DFT results

Compound	Space group	Case	Functional	Remark	Result
Ru3PtGeSi3	-	(110)-cut slab, approximately 11 Å thick, with Pb on the outermost Si sites	HISS	-	computed E_gap 0.00 eV
Ge3SiC	C2/m, No. 12	neutral carbon on the silicon site, relative to the pure elements, supercell of 30 atoms	PET-OMat-S (machine-learned potential)	-	E_f 0.92 eV
bismuth selenochloride	Pnma, No. 62	-	r2SCAN+D3(BJ)	-	formation energy from the elements -0.79 eV per atom
Y2Pt3ZnGa4	C222	Cu substituting for Pt (4-fold site), 1 in 9	DFT (r2SCAN)	-	near-Fermi-level density of states (DOS, window half-width ≈ 0.4 eV) 0.469 states/eV per atom
Ta10Nb	C2/m	-	hybrid DFT (HSE06)	doubtful: it includes the strain energy of another functional's geometry	formation energy from the elements 0.00 eV per atom
YRhInGa4	P4/mmm, No. 123	substitutional copper on the gallium site, substitution level 1/16	DFT (r2SCAN)	-	energy of substitution 0.63 eV
EuPdGe3	I4mm	(100) surface, 4.4 Å film	hybrid DFT (HSE06)	-	near-Fermi-level density of states (DOS, window half-width ≈ 0.2 eV) 0.291 states/eV per atom; spin polarization ratio near the Fermi energy 26.52 %; largest atomic spin magnetic moment 6.989 Bohr magnetons
L12 VCo3	-	substitutional rhenium on the vanadium site, substitution level 1/8	DFT (PBEsol)	-	energy of substitution 0.72 eV
BaCaGeS4	P21/m, No. 11	-	hybrid DFT (HSE06)	-	lattice parameter along the a axis 6.683 Å; cell length b 6.771 Å; c 8.377 Å
Hf2TiN2	C2/m, No. 12	substitutional carbon on the nitrogen site (next to 5 Hf and 1 Ti), substitution level 1/12	DFT (r2SCAN)	-	near-Fermi-level density of states (DOS, window half-width ≈ 0.4 eV) 0.411 states/eV per atom
Ba2AlTaO6	Fm-3m	-	r2SCANh	-	computed widest DOS gap near the Fermi level EF 4.948 eV; computed HOMO-LUMO gap 4.948 eV
BeAg2SiSe4	I-4, No. 82	-	DFT (r2SCAN)	doubtful	mh* (harmonic average over directions) 0.475 m_e
RhNiCu4(110) slab	P4/mmm, No. 123	d_slab = 5.4 Å	DFT (r2SCAN)	doubtful	E_surf 1.96 J/m2
TaCo2B4	Immm	(001) surface, 6.2 Å film	v2-sregTM	-	near-Fermi-level density of states (DOS, window half-width ≈ 0.2 eV) 0.678 states/eV per atom
TaPd5Al4	P4/mmm	(101) surface, 5.8 Å film	DFT (PBEsol)	-	workfunction 4.29 eV
W11Mo5	Pm, No. 6	neutral molybdenum vacancy (site 3 of 4), 32-atom host supercell	BEEF-vdW	-	near-Fermi-level density of states (DOS, window half-width ≈ 0.4 eV) 0.519 states/eV per atom